m-zirconium oxide, interstitial carbon, charge +3, spin 1/2, about C1 symmetry, nucleus: O with 4 Zr at 2.12 to 2.27 Å, 3.02 Å from the atom with the most spin by PBEsol on HSE06 geometries (remark: this charge is never the stable one) → ¹⁷O A_iso -4.77 MHz, b(¹⁷O) in A∥ = a + 2b -3.24 MHz, eQV_zz/h at the ¹⁷O nucleus -0.79 MHz, Voronoi atomic spin population ρ 0.023 electrons